DFT (r2SCAN) run on Y₄Rh₂Ag in R-3m, no. 166 finished: principal EFG component V_zz at the Rh site = 0.46 ×10²¹ V/m², η_Q(Rh) = 0.00, principal EFG component V_zz at the Ag site = -0.24 ×10²¹ V/m², η_Q(Ag) = 0.00
DFT (r2SCAN) run on CaCu₁₀In in Pmmm, no. 47 finished: principal EFG component V_zz at the Ca site = 2.44 ×10²¹ V/m², η_Q(Ca) = 0.07, Ca quadrupolar coupling constant C_Q (absolute value) = 2.41 MHz, highest nuclear quadrupole resonance frequency of calcium = 0.516 MHz, principal EFG component V_zz at the In site = 14.0 ×10²¹ V/m², η_Q(In) = 0.03